Simulation summary

Within DFT (r2SCAN), La substituting for Ca in CaRh3Sn2 [P6mm] (1 in 6) is found to have an average DOS within approximately ±0.4 eV of the Fermi level of 0.456 states/eV per atom.

Cl substituting for O (next to 1 V) in alpha-Sr2VO4 [I4/mmm] (1 in 20) was studied in DFT (r2SCAN), where its average DOS within approximately ±0.4 eV of the Fermi level equals 0.207 states/eV per atom, its spin polarization P close to the Fermi level equals 95.93 %, its net μ_spin per cell equals 6 μB and its largest atomic spin magnetic moment equals 1.066 μB.

Ni substituting for Pd (4-fold site) in La2Pd3CuAl4 [P-4m2] (1 in 12) was studied in OFR2, where its average DOS within approximately ±0.4 eV of the Fermi level equals 0.716 states/eV per atom.

Within TM, neutral antisite C on the N sublattice (next to 6 Nb) in trigonal Ta₃Nb₂C₂N₃ [P3m1] (40 atoms/cell) is found to have an average DOS within approximately ±0.4 eV of the Fermi level of 0.484 states/eV per atom.

Within DFT (r2SCAN), a neutral Ag vacancy (site 1 of 4) in Sr3Ag8Sn [Cm] (36-atom cell) is found to have an average DOS within approximately ±0.4 eV of the Fermi level of 0.389 states/eV per atom.

Sb incorporated on the Sn sublattice in trigonal NbSnS₂Se₂ [P3̄m1] (1 out of 4) was studied in HSE06+D3(BJ), where its average DOS within approximately ±0.4 eV of the Fermi level equals 0.307 states/eV per atom.

tetragonal Ru₃CoNi₂Al₆ [I4/mmm] was studied in DFT-LDA, where its average DOS within approximately ±0.4 eV of the Fermi level equals 0.283 states/eV per atom.

Within DFT (r2SCAN), a neutral Pt vacancy defect (site 4 of 5) in tetragonal MoCrPt₁₄ [P4/mmm] (32 atoms/cell) is found to have an average DOS within approximately ±0.4 eV of the Fermi level of 0.987 states/eV per atom, a spin polarization P close to the Fermi level of 13.31 %, a net μ_spin per cell of 4.99 μB and a largest atomic spin magnetic moment of 3.084 μB.

A neutral H vacancy defect in trigonal K₂MgCoH₆ [P3̄] (30 atoms/cell) was studied in HSEsol, where its average DOS within approximately ±0.4 eV of the Fermi level equals 0.182 states/eV per atom.

Br substituting for B in NiB [Cmcm] (1 in 12) was studied in optB88-vdW, where its average DOS within approximately ±0.4 eV of the Fermi level equals 0.410 states/eV per atom.

Within HSE12, tetragonal CaRhAsF [P4/nmm] is found to have an average DOS within approximately ±0.4 eV of the Fermi level of 0.344 states/eV per atom.

A neutral Hf vacancy defect (11-fold site) in trigonal Hf₆BGe₂ [P31m] (27 atoms/cell) was studied in DFT (PBEsol), where its average DOS within approximately ±0.4 eV of the Fermi level equals 0.754 states/eV per atom.

tetragonal Nb₂RuIr₉ [P4/mmm] was studied in hybrid DFT (HSE06), where its average DOS within approximately ±0.4 eV of the Fermi level equals 0.508 states/eV per atom.

rhombohedral In₂Te₃ [R3̄c] was studied in DFT (r2SCAN) (remark: doubtful), where its average DOS within approximately ±0.4 eV of the Fermi level equals 0.283 states/eV per atom.

Within TASK, HfWRuC [P-6m2] is found to have an average DOS within approximately ±0.4 eV of the Fermi level of 0.465 states/eV per atom.

Bi incorporated on the Ti sublattice (site 1 of 4) in trigonal HfTi₄NbN₆ [P3m1] (1 out of 16) was studied in hybrid DFT (HSE06), where its average DOS within approximately ±0.4 eV of the Fermi level equals 0.320 states/eV per atom.

A neutral La vacancy (next to 2 As, 3 S and 1 Se) in La6As2SeS3 [C2/m] (36-atom cell) was studied in DFT (r2SCAN), where its average DOS within approximately ±0.4 eV of the Fermi level equals 0.380 states/eV per atom.

CoPdSb2 [P-3m1] was studied in BEEF-vdW, where its average DOS within approximately ±0.4 eV of the Fermi level equals 0.598 states/eV per atom.

Nb incorporated on the Ta sublattice in tetragonal Sr₃Ta₂O₇ [I4/mmm] (1 out of 4) was studied in DFT (PBEsol), where its average DOS within approximately ±0.4 eV of the Fermi level equals 0.224 states/eV per atom.

Cd incorporated on the Au sublattice in cubic Nb₆RhAu [Pm3̄] (1 out of 4) was studied in hybrid DFT (HSE06), where its average DOS within approximately ±0.4 eV of the Fermi level equals 0.737 states/eV per atom.

Within r²SCAN+SOC, Al incorporated on the Sn sublattice in monoclinic Au₇AgIn₂Sn₂ [C2/m] (1 out of 4) (remark: doubtful) is found to have an average DOS within approximately ±0.4 eV of the Fermi level of 0.357 states/eV per atom.

Within DFT (PBEsol), a neutral Ir vacancy defect (site 3 of 4) in tetragonal Nb₂CrIr₉ [P4/mmm] (48 atoms/cell) is found to have an average DOS within approximately ±0.4 eV of the Fermi level of 0.654 states/eV per atom, a spin polarization P close to the Fermi level of 23.26 %, a net μ_spin per cell of 3.91 μB and a largest atomic spin magnetic moment of 1.443 μB.

Neutral O in an interstitial position in trigonal IrAgCu₂Al₄ [P3m1] (32 atoms/cell) was studied in TASK, where its average DOS within approximately ±0.4 eV of the Fermi level equals 0.231 states/eV per atom.

tetragonal Hf₄CoAg [P4/mmm] was studied in DFT-LDA, where its average DOS within approximately ±0.4 eV of the Fermi level equals 0.776 states/eV per atom and its largest atomic spin magnetic moment equals 0.003 μB.